Calculated properties

As1 Cs3 I9 Sb1 in No. 156 by DFT (PBE) => lattice constant a 8.559 Å, lattice parameter c 10.49 Å